First-principles data

| Formula | Symmetry | System | Method | Ionization potential (IP) [eV] |
|---|---|---|---|---|
| Gd11Y5O24 | C2 | (001) surface, ending in GdO3 over 2 Gd, from the bulk band edges | HSE06 | 5.54 |